Simulation summary

Formula & Symmetry & Method & Wavenumber of the lowest-lying optical phonon at the Brillouin zone centre (negative if imaginary) [1/cm] & Phonon-limited basal-plane resistivity at 300 K [μΩ·cm] & e-ph resistivity at 300 K (I ∥ c) [μΩ·cm] & Dimensionless electron–phonon coupling λ$_{el}$-ph & Electronic mean free path at T = 300 K [nm] \\
\hline
tetragonal LuTiAl$_6$ & P4/mmm, no. 123 & GGA-PBEsol & 137.9 & 11.22 & 10.70 & 0.270 & 13.88 \\